First-principles data

SCAN+rVV10 predicts that Al2Co2RhRuTi2 (space group P-4m2) has a magnetic moment per atom of 0.12 μB per atom.
SevenNet-0 (machine-learned potential) gives VNb8 (space group I4/mmm) a formation energy from the elements of 0.03 eV per atom.
DFT-LDA predicts that the (110) surface of BiAlTe3 (space group P21/m) (11.1 Å film) (remark: doubtful: it includes the strain energy of another functional's geometry) has a γ_surf of 0.30 J m⁻².
SOGGA predicts that MoCu4SO10 (space group Cm) (remark: doubtful: it includes the strain energy of another functional's geometry) has a formation energy from the elements of -1.08 eV per atom.
PBEsol+DMFT gives Ir substituting for Co (4-fold site) in MgCo6AsP3 (space group P-6m2) (1 in 18) a max. long-lived d moment (PM state) of 0.209 μ_B and a highest instantaneous on-site magnetic moment of the d electrons of 1.386 μ_B.
HSE06 hybrid DFT predicts that a neutral Co vacancy in Co2In3 (space group P-3m1) (30-atom cell, In-rich) (remark: doubtful: it includes the strain energy of another functional's geometry) has an E_form of -1.65 eV.
HSE06+D3 gives a two-dimensional (2D) nanosheet of Sb6S3Se2Te4 (space group Cm) (1-layer-thick film) (remark: doubtful) a CBM depth below vacuum of 4.30 eV.
HISS predicts that a neutral native magnesium interstitial in BiPt6Mg (space group P4/mmm) (32-atom supercell) has a mean density of states in a window of roughly ±0.4 eV centred on EF of 0.324 states/eV per atom.
r2SCAN meta-GGA gives Ga substituting for Cd in CdSnZn2Te4 (space group I-4) (1 in 4) a lattice parameter a of 6.617 angstrom, a cell length c of 12.39 angstrom, an average distance from the impurity site to the 4 nearest atoms of 2.817 angstrom and a ΔV/V (per-atom volumes) of -0.352 %.
r2SCAN meta-GGA gives the (010) surface plane of Ni2TiNa2S4 (space group C2/m) (3.5 Å thick layer) a VBM depth below vacuum of 4.63 eV.
r2SCAN meta-GGA gives the (100) surface plane of BaI4 (space group P-1) (23.0 Å thick layer) an average nearest-neighbor distance ⟨dNN⟩ of 3.139 angstrom, a distance between the top and bottom atomic planes of the slab of 22.34 angstrom and a minimum atomic pair distance r_min of 2.902 angstrom.
WC predicts that cubic double perovskite strontium aluminum niobate has a theoretical widest band gap in the vicinity of the Fermi level of 3.029 eV and a theoretical energy gap between occupied and unoccupied states of 3.029 eV.
PET-OMat-S (machine-learned potential) gives VMoSiGe3 (space group Cm) a bulk modulus K of 151 GPa.
HSE06 hybrid DFT gives Co3Sc2Ge (space group P63/mmc) a theoretical E_gap of 0.00 eV.
r2SCAN meta-GGA predicts that a neutral boron interstitial defect in Ru2SrP2 (space group I4/mmm) (25-atom supercell) has a mean density of states in a window of roughly ±0.4 eV centred on EF of 0.325 states/eV per atom.
r2SCAN meta-GGA predicts that gold at the platinum position (site 2 of 3) in Pt3Sr (space group C2/m) (1/27 substitution) has an energy of substitution of 0.02 eV.
DFT (PBEsol) gives Ga5Ti2 (space group P4/mbm) a formation energy from the elements of -0.43 eV per atom.
DFT (PBEsol) gives KMnCl3 (potassium manganese chloride) (space group P-1) a highest spin magnetic moment among all atomic sites of 4.145 μ_B. In the lab, KMnCl3 (α, Pnma) shows an ordered moment of 4.6 μB (for Mn).
r2SCAN meta-GGA gives Ru4TiSi2Ge (space group Pmmm) an atomic volume of 13.2 Å3/atom.
DFT (PBEsol) gives the (100) surface of Ca2Au2Zn (space group P4/mbm) (3.7 Å film) (remark: doubtful) a mean density of states in a window of roughly ±0.2 eV centred on EF of 0.552 states/eV per atom.
r2SCAN meta-GGA gives a neutral missing gold atom (site 1 of 3) in AlAu8 (space group C2/m) (27-atom supercell) a mean density of states in a window of roughly ±0.4 eV centred on EF of 0.299 states/eV per atom.
PET-MAD-S 1.6 (machine-learned potential) gives gallium at the zirconium position (6-fold site) in hexagonal zirconium monoxide (space group P-62m) (1/18 substitution) an energy of substitution of 3.57 eV.
BEEF-vdW gives In4GaAl3P8 (space group Cm) a theoretical widest band gap in the vicinity of the Fermi level of 1.474 eV and a theoretical energy gap between occupied and unoccupied states of 1.474 eV.
RS-DDH gives neutral antisite arsenic on the zinc sublattice in ZnCaAsH (space group R-3m) (56-atom supercell) (remark: doubtful: the k-mesh, or the interpolation on it, may be too coarse) a theoretical widest band gap in the vicinity of the Fermi level of 0.755 eV and a theoretical energy gap between occupied and unoccupied states of 0.755 eV.